Computed values

magnesium zirconium nitride MgZr2N (space group R-3m, no. 166) / DFT (r2SCAN) / rms displacement along one axis at 0 K (Mg): 0.061 Å / rms displacement along one axis at 0 K (Zr): 0.035 Å / rms displacement along one axis at 0 K (N): 0.054 Å
Al2AsP (space group P-4m2), at 600 K / DFT (r2SCAN) / cubic forces at classical thermal displacements percent of harmonic: 23 / four phonon percent of heat carrying phonons scattering: 14 / tunnelling percent of conductivity: 0.00